First-principles data

According to r2SCAN+rVV10, Cs2HgSe2 (Pbam) has a maximum phonon frequency of 272 1/cm, a maximum longitudinal phonon frequency at the Gamma point of 272 1/cm, a mean phonon frequency of 82 1/cm, a TD derived from the average phonon frequency of 157 K, a largest phonon DOS gap of 87 1/cm and a zero-point energy (ZPE) of 15.2 meV per atom.
According to DFT (r2SCAN), SrSi(AsO4)2 (C2/m) has a mean atomic volume of 13 A^3/atom.
According to DFT (r2SCAN), KYP4O12 (P21) (remark: signs depend on the cell's orientation) has a linear electrooptic coefficient r43 (ionic term) of -0.59 pm/V, a linear electrooptic coefficient r32 (ionic term) of -0.46 pm/V, a linear electrooptic coefficient r22 (ionic term) of -0.55 pm/V, a linear electrooptic coefficient r41 (ionic term) of 0.11 pm/V, a linear electrooptic coefficient r12 (ionic term) of -0.10 pm/V and a linear electrooptic coefficient r52 (ionic term) of 0.06 pm/V.
According to r2SCAN + SOC, hole carriers in Ca3AsN (Pm-3m) (remark: The undoped crystal's own electrons and holes change the coefficient by 10 μV/K or more up to 10¹⁸ per cm³ at 900 K, and the second set's often at heavier doping and lower temperature too. Those values hang on the gap, and on giving electrons and holes the same relaxation time. r2SCAN usually makes a gap too narrow. HSE06 gives these bands a gap of 1.44 eV) has a thermoelectric power at 600 K and a carrier density of 1e+18 cm⁻³ of 525 μV/K, a thermoelectric power at 600 K and a carrier density of 1e+19 cm⁻³ of 330 μV/K, a thermoelectric power at 600 K and a carrier density of 1e+20 cm⁻³ of 164 μV/K and a thermoelectric power at 600 K and a carrier density of 1e+21 cm⁻³ of 59 μV/K.
At the DFT (r2SCAN) level, Ga2SiS (I-42d) shows a √⟨u²⟩ per Cartesian component for Ga at 0 K of 0.045 Å, a √⟨u²⟩ per Cartesian component for Si at 0 K of 0.050 Å and a √⟨u²⟩ per Cartesian component for S at 0 K of 0.050 Å.
According to HSE06 + SOC, electrons in the conduction band of Ba2SnTe2S2 (P21/m) has a thermoelectric power at 600 K and a carrier density of 1e+18 cm⁻³ of -512 μV/K, a thermoelectric power at 600 K and a carrier density of 1e+19 cm⁻³ of -317 μV/K, a thermoelectric power at 600 K and a carrier density of 1e+20 cm⁻³ of -145 μV/K and a thermoelectric power at 600 K and a carrier density of 1e+21 cm⁻³ of -60 μV/K.
According to r2SCAN and r2SCAN+rVV10, GaAlSe3 (Cc) (remark: signs depend on the cell's orientation) has a linear electrooptic coefficient r33 (ionic term) of 2.41 pm/V, a linear electrooptic coefficient r11 (ionic term) of -0.14 pm/V, a linear electrooptic coefficient r23 (ionic term) of -1.03 pm/V, a linear electrooptic coefficient r21 (ionic term) of 0.28 pm/V, a linear electrooptic coefficient r62 (ionic term) of 0.28 pm/V and a linear electrooptic coefficient r42 (ionic term) of -0.57 pm/V.
At the DFT (r2SCAN) level, TbRhSn (P-62m) shows a temperature coefficient of resistivity at 300 K of 0.34 % per K, a specific electrical resistance at 77 K of 15 μΩ·cm, a 8 nm wire resistivity at 300 K along the best of three axes of 65 μΩ·cm, an electronic mean free path λ at T = 300 K weighted by contribution to the current of 4.6 nm, a τ_Drude (300 K) of 6.5 fs and an electronic contribution to the thermal conductivity at 300 K (Wiedemann–Franz law) of 11 W/mK.